Computed values

- Mo₃C₂P (#155), (0001) biaxial strain, ε = +1%: revPBE electronic density of states near the Fermi level (within about 0.2 eV) 0.284 states/eV per atom
- Al3P2As (P3m1): GW (G0W0@LDA) calculated Eg^dir 2.872 eV
- PbSnO₃ (#38): DFT-PBE crystallographic density Dx 8.655 g cm⁻³, average distance from each atom to its closest neighbor 2.124 angstrom, lattice parameter a 4.128 angstrom, unit-cell edge length b 5.864 angstrom, unit-cell parameter c 5.927 angstrom, average nearest-neighbor distance at the 6-coordinate Sn site 2.089 angstrom; vs lab value: PbSnO3 (phase not stated): density = 8.1 g/cm³
- ZrTiN2 (P-6m2): DFT-r2SCAN electronic density of states near the Fermi level (within about 0.2 eV) 0.278 states/eV per atom